zinc-blende InP [F-43m], Mg_In-Be_In associate, charge 0, Cs symmetry, local vibrational mode: the 10th highest of 11 found about its light atoms, in a phonon gap by r²SCAN (remark: the defect has a further local mode, which wasn't calculated; further local modes may be missing) -> proportion of the vibrational mode's kinetic energy localised on the magnesium of the defect 0.27, kinetic energy distribution (KED) fraction for one phosphorus atom 2.50 Å from the defect's magnesium 0.14, normalized kinetic energy distribution (KED) weight of the In atom contributing most to the mode out of 4 nearby 0.09, modal KE fraction (nearby In, 2nd highest value of 4) 0.09, modal KE fraction (nearby In, 3rd highest value of 4) 0.07, kinetic energy fraction of the mode localized on the larger contributor of the 2 P neighbors at 2.47 Å from the defect Mg 0.05
F_O in amorphous In-Ga oxide (In:Ga = 2:1), at an O site originally bonded to Ga at 1.85 Å, In at 2.17 Å, In at 2.18 Å, Ga at 2.23 Å by HSE06 (relaxed in HSE06) (remark: a learned potential made the glass; not checked against measurements; one site in one model) -> Fermi level, counted upwards from the conduction band minimum, at which the ion takes two electrons and parts into a neutral O vacancy and a distant ion (charge +1) 0.76 eV
CH₂CH₂I adsorbed on (110)-oriented molybdenum after prior adsorption of 2.3 C₅H₅ groups per nm², 1.75 nm² cell by rev-vdW-DF2 (remark: an adsorbed state may be short-lived) -> net QTAIM charge on the adsorbate -0.72 e, adsorption-induced work function change 0.63 eV, upper end of the adsorbate's harmonic vibrational spectrum 3096 cm⁻¹
non-crystalline Ga-Zn oxide of metal composition Ga:Zn = 5:1, O atom (bonded to 3 Ga; 2.87 Å from the defect) at an O vacancy holding one H (charge -1; as H on metal; the missing O was bonded to 2 Ga and 2 Zn; nearest metals Zn at 1.6 Å, Ga at 1.8 Å, Ga at 2.1 Å, Zn at 2.2 Å and Ga at 3.2 Å) by r²SCAN (remark: not checked against measurements; a learned potential made the glass; metals trap two of the electrons; without the cell's charged background, about 0.2 eV higher per unit of positive charge; with the core hole its sign may differ) -> initial-state O 1s binding energy relative to the average for oxygen in the defect-free film 0.55 eV, initial-state ΔBE(O 1s) vs. the same atom without the defect 0.08 eV
cubic NiAl [Pm-3m], Os diffusing by the vacancy mechanism, starting from Os on Al's site and a vacancy of Al, whose lowest pair has Os moved to Ni's site by r²SCAN -> net Bader charge of the Os atom in the transition state -1.10 e, transition-state osmium magnetic moment 0 Bohr magnetons, transition-state relaxation volume 1.1 Å^3, closest Os-Ni contact in the saddle-point configuration 2.48 angstrom, closest Os-Al contact in the saddle-point configuration 2.66 angstrom
formation of Co(CH₂CHCH)(CO)₃* and H* from Co(CH₂CHCH₂)(CO)₃* on the Co/Si-terminated CoSi(100) slab with Co preadsorbed at an areal density of 20.5 nm⁻², 1.56 nm² cell by harmonic transition-state theory on optB88-vdW//rev-vdW-DF2 (remark: the same calculation in rev-vdW-DF2 missed its lab check on clean surfaces' barriers; an adsorbed state may be short-lived; it may split as it lands; DFT didn't follow the whole path; may be too fast, as any rise to the separated fragments isn't counted) -> log10 of the forward rate constant in s⁻¹ at 200 °C 4.4, log10 of the forward rate constant in s⁻¹ at 300 °C 6.0, log10 of the forward rate constant in s⁻¹ at 400 °C 7.1
zinc-blende CdTe [F-43m], Sb on Cd's site, net spin 0 μB at charge +1 and 1 μB at charge 0 by r²SCAN (remark: this method missed its lab check) -> (0/+) donor level above the valence band 1.11 eV, (0/+) donor level below the conduction band 0.07 eV
F-43m ZnSe containing 6.9×10²⁰ cm⁻³ of Br_Se defects (3.12% of Se sites), periodic array of neutral dopants, at the undoped r2SCAN lattice, no spin-orbit coupling by LAK on r2SCAN geometries (remark: not checked against measurements) -> Fermi level relative to the conduction band minimum in the rigid-band model of the undoped host with the same number of electrons 1.073 eV, Fermi-level density of states N(EF) for the same number of electrons in rigid host bands 2.2e+21 per eV per cm³
bare β-Si₃N₄ (0001) surface, C atom (in C12H9Co2O6; bonded to 3 H and C; one of 3 alike) of reacted dicobalt hexacarbonyl tert-butylacetylene (split into C12H9Co2O6 (on N and Si) and H (on N)), coverage 0.67 per nm² by HSE06 ΔSCF on r2SCAN+rVV10 geometries (remark: not checked against measurements; the surface is metastable, as it has a lower form; other products may be lower) -> core-level C 1s binding-energy shift (relative to C bonded to 3 H and C in gaseous CCTBA) -0.57 eV
substrate-free HfO₂ film 5 cation layers thick, cut parallel to the (111) plane of the non-polar Pbcn crystal, indexed on a 4.9 × 5.7 × 5.2 Å cell, at -1.5% biaxial strain, bare by r2SCAN+rVV10 (remark: not checked against measurements; it may have no barrier to the lower form; only metastable; the k-mesh can miss a band edge) -> ionization energy of the surface with the higher vacuum level 7.27 eV, ionization energy of the surface with the lower vacuum level 7.13 eV, χ (face with higher E_vac) 2.66 eV, χ (surface with lower E_vac) 2.51 eV
an O vacancy near the interface of amorphous Al2O3 on amorphous SiO2, 6.1 Å into the amorphous SiO2 from interface 1, total charge 0, reaction: among the atoms of Si-Si + HF, a step that breaks F-H and forms Si-H and Si-F by HSE06 (remark: one path at one site in one model; a more direct path may be much lower; may include a change elsewhere in the stack; the reactants have a lower arrangement; not checked against measurements) -> energy barrier from the initial state to the transition state 0.02 eV
a free-standing (-111) film of 6 cation layers cut from monoclinic (P21/c) Hf0.5Zr0.5O2, Hf and Zr in alternate planes, bare, doped with 1 La for Hf and 1 F for O per 44 Å² cell, dopants in the outermost cation layer by PBEsol on r2SCAN+rVV10 geometries (remark: not checked against measurements) -> La incorporation energy from hexagonal La₂O₃ and HF with monoclinic HfO₂ and H₂O formed -2.215 eV per La, dopant-induced shift in the vacuum-level step ΔE_vac (dopant side minus far side) -0.87 eV
bare (110)-oriented tungsten surface, C atom (in C8H21N2Si; bonded to 2 H, N and C; C-N 1.46 Å, C-C 1.52 Å; one of 2 alike) of reacted SiH2(NEt2)2 (split into C8H21N2Si (on W) and H (on W)), coverage 0.67 per nm² by RPBE ΔSCF on r2SCAN+rVV10 geometries (remark: not checked against measurements; other products may be lower; the hole is probably overscreened in this small cell; a charge-transfer final state, so the main line may lie higher) -> core-level C 1s binding-energy shift (relative to C bonded to 2 H, N and C in gaseous SiH2(NEt2)2, after adding the adsorbate-free surface's work function) -0.39 eV
cubic MgZn₇Se₈ [F-43m], point defect C_Se, an ordered alloy, on the 16e site with 3 Zn + 1 Mg neighbours at a mean 2.47 Å by DD-RSH-CAM -> nearest-neighbour distance dNN of C (neighbour: Zn), charge -1 2.00 angstrom, Δr(C) from the lattice site, q = -1 0.12 angstrom, nearest-neighbour distance dNN of C (neighbour: Zn), charge -2 1.95 angstrom, Δr(C) from the lattice site, q = -2 0.08 angstrom
Y(NCO)₂⁻ + NCO channel of dissociative attachment to Y(NCO)₃ in the gas phase by PBE0-D3(BJ)//ωB97X-D3(BJ) (remark: not checked against measurements) -> minimum energy thermochemically required for the reaction at 0 K 3.75 eV
fluorinated alpha-Al₂O₃(0001), 10.2 F/nm², ligand transfer F* + BBr3 → Br* + BFBr2, which hands Br to a top Al atom (originally bonded to 2 O and 2 F), 1.37 nm² cell by r2SCAN+rVV10 (remark: the starting site has a lower form) -> length of the Br–Al bond formed in the reaction, in the product geometry 2.21 angstrom
a single Cr adatom at a B step (with a triangular microfacet) of Rh(111) by transition-state theory on RPBE with PBEsol's prefactor (remark: the same calculation in r2SCAN+rVV10 missed its lab check on barriers; the search for paths was incomplete; a saddle lies slightly off the traced path) -> Γ_hop per path on the terrace at 25 °C 2.3e+10 s⁻¹, Γ_hop per path on the terrace at 100 °C 6e+10 s⁻¹
BN [P63/mmc], layered hexagonal structure, in tension along [2-1-10], other stresses relaxed by rev-vdW-DF2 (remark: past the first instability in r2SCAN+rVV10) -> true tensile stress σ at ε = 25% 106.5 GPa, true tensile stress σ at ε = 27.5% 108.9 GPa, true tensile stress σ at ε = 30% 110.3 GPa, true tensile stress σ at ε = 31.2% 111.2 GPa, true tensile stress σ at ε = 32.5% 111.1 GPa, true tensile stress σ at ε = 35% 112.1 GPa
gas-phase dissociative ionization e⁻ + VEtCl3 → VCl3 + C2H5⁺ + 2 e⁻ by CCSD(T)//ωB97X-D3(BJ) (remark: not checked against measurements; some of this molecule's thresholds have a large triples correction) -> minimum energy thermochemically required for the reaction at 0 K 9.99 eV
MoO₂Cl/Mo₃Si(110) (Si-terminated, Si precoverage 17.7 nm⁻²), 1.35 nm² cell by rev-vdW-DF2 (remark: this method missed its lab check on clean surfaces; the search may have missed a lower arrangement of the layer; the clean surface was searched harder than the layer) -> change in E_ads with respect to the pristine surface (positive = less strongly bound) 0.66 eV
wurtzite GaN [P6₃mc], P_N-Li_Ga associate, charge -2, atom: Ga with 3 N at 1.96 Å and 1 P at 2.19 Å, 2.2 Å from the defect by PBEsol ΔSCF on r2SCAN geometries (remark: such values missed their lab check, which had only other elements) -> change in gallium 2p binding energy from its perfect-crystal value -0.99 eV
defect complex V_O + 2 H near the heterointerface of an amorphous HfO₂ film on amorphous SiO₂, 5.5 Å into the amorphous SiO2 from interface 1 by HISS (remark: one site in one model; the passivant doesn't stay bonded at the defect; its depth differs with its charge; not checked against measurements) -> binding energy against dissociation into 2 free H atoms (positive = bound), with charge +2 conserved 7.15 eV, binding energy against dissociation into 2 free H atoms (positive = bound), at EF = EV of amorphous HfO₂ 9.54 eV, binding energy of 2 H relative to free atoms (positive = bound), with the Fermi level at midgap of amorphous HfO₂ 4.66 eV
an extra Ge atom in hydrogenated amorphous silicon carbide (SiC:H) with 42% H, mean over cells' lowest sites by DD-PBE0 on r2SCAN geometries (remark: not checked against measurements; the glass is a bond-switching model; a charge between them is left out, as it didn't stay on the guest) -> (0/2+) transition level above the valence band 0.67 eV
amorphous SiO2 on amorphous InGaZnO4 (model 2), O atom (bonded to 2 Ga at 1.83 to 1.85 Å and 1 Zn at 2.11 Å; 2.6 Å from the defect's centre; 3.2 Å into the amorphous InGaZnO4 from the interface) at an O vacancy with 2 N in place of 2 O beside it (charge +6; 4.0 Å into the amorphous InGaZnO4 from the interface) in a stack by PBEsol ΔSCF on HSE06 geometries (remark: atoms' shifts narrowly missed their lab check; one small model of the interface; includes a wider rearrangement of the stack; an unsure alignment; atoms move off their sites; the defect has rebonded away from its first site; a final state kept from drawing electrons into an empty level) -> O 1s core-level shift relative to the same atom in the defect-free structure 1.73 eV, initial-state contribution to the O 1s core-level shift relative to the same atom without the defect 1.72 eV, ΔEB^final(O 1s), screening term only, vs. the same atom without the defect 0.01 eV
amorphous Ga-Zn oxide (Ga:Zn = 1:2), O atom (bonded to 2 Ga and 2 Zn; 2.52 Å from the defect) at an O vacancy with one H 3.9 Å away (charge -1; as H on metal; the missing O was bonded to 1 Ga and 3 Zn; the metals nearest to the vacant site are Zn at 1.5 Å, Zn at 1.6 Å, Zn at 1.8 Å, Zn at 2.0 Å and Zn at 3.3 Å) by LAK on r2SCAN geometries (remark: such values missed their lab check; a learned potential made the glass; metals trap two of the electrons, and in HSE06 such forms are almost never as stable as charge +1) -> ¹⁷O quadrupolar coupling constant C_Q -2.69 MHz
aqueous-phase oxidation of SiF₃-Ge(SiH₃)₃ (a cluster representing SiGe) at the Si-Ge bond by the HO₂⁻ ion, 3 further explicit waters, etchant at 1 mol/L, multistep oxidation by ωB97M-V/SMD//B3LYP-D4 (remark: this method missed its lab check; no saddle was found, so a constrained structure stands in for it) -> electronic energy of transition state 1 (silicon–oxygen bond formation) referenced to the infinitely separated reactants -38.7 kJ mol⁻¹
InGaZnO4 [P2/m], Si on Ga's site next to interstitial F, with its cations ordered, net spin 1 μB at charge +1 and 0 μB at charge 0, in a metastable form at charge 0 by HSE06 (remark: the same atoms are lower as another defect; from an extrapolated curve; such values missed their lab check) -> lattice relaxation energy in charge state +1, starting from the relaxed structure of charge state 0 1.08 eV
amorphous In-Ga-Zn oxide (In:Ga:Zn = 3:2:1), Ga atom (bonded to 4 O; 3.12 Å from the defect) at an O vacancy with one H 3.5 Å away (charge -1; as H on metal; the missing O was bonded to 1 Ga and 3 Zn; the metals nearest to the vacant site are Zn at 1.5 Å, Ga at 1.7 Å, Zn at 2.0 Å, In at 3.3 Å and Ga at 3.5 Å) by r²SCAN (remark: such values missed their lab check; a learned potential made the glass; metals trap two of the electrons, and in HSE06 such forms are almost never as stable as charge +1) -> quadrupole interaction constant C_Q of the ⁷¹Ga nucleus 12.8 MHz, quadrupolar asymmetry parameter ηQ 0.15
interstitial Ni in a-SiOₓ with stoichiometry parameter x = 1.75, mean over cells' lowest sites by HSE06 on r2SCAN geometries (remark: not checked against measurements; the glass is a bond-switching model; charge or spin leaves the guest in some cells; an electronic state is unsure; inside a band) -> (2+/3+) triple donor level above the valence band -0.32 eV
wurtzite AlN [P6₃mc], point defect Ti_Al, charge -1, spin 1, about C3v symmetry, nucleus: Ti with 4 N at 2.07 to 2.22 Å, part of the defect and with the most spin by DD-PBE0 on HSE06 geometries (remark: transition-metal guests' couplings missed their lab check; the orbital term is left out, and may be large) -> ⁴⁷Ti anisotropic hyperfine coupling b (A∥ = a + 2b) -4.37 MHz
WO₂(OH)–OWO₂OH + H₃O⁺(aq) (W–O acid hydrolysis, WO₃ cluster model), 2 further explicit waters, etchant at 1 mol/L, hydrolysis by r2SCAN-D4/SMD//B3LYP-D4 (remark: this method missed its lab check; includes the metal's uptake of water; the metal may hold too few waters; forms with a further bridge, which can be much lower, were left out) -> Gibbs free energy of the reactant complex relative to the separated reactants at 25 °C -10.0 kJ mol⁻¹, relative Gibbs energy of the post-reaction complex (25 °C, separated reactants as zero) 20.5 kJ mol⁻¹
reaction TiF₄* + Al* → TiF₃* + AlF* on Al-terminated Al₃Ti(110) precovered with 17.1 Al per nm², 1.4 nm² cell by harmonic transition-state theory on r2SCAN+rVV10//rev-vdW-DF2 (remark: the same calculation in rev-vdW-DF2 missed its lab check on clean surfaces' barriers; the surface itself rearranges; the layer rearranges into a higher form than its reference, and a lower one may exist; a structure isn't fully relaxed; the barrier may be too low, as DFT didn't follow the whole path; DFT didn't follow the whole path; may be too fast, as any rise to the separated fragments isn't counted) -> log10 of the forward rate constant in s⁻¹ at 200 °C, per site at unit coverages 11.4, log10 of the forward rate constant in s⁻¹ at 300 °C, per site at unit coverages 11.6, log10 of the forward rate constant in s⁻¹ at 400 °C, per site at unit coverages 11.7